{"compound": "Nb2Fe3Co", "space_group": "R-3m, No. 166", "method": "TM", "density of states within about 0.4 eV of the Fermi level [states/eV per atom]": 1.207, "spin polarisation near the Fermi level [%]": -5.77, "largest spin moment on one atom [μB]": 1.392}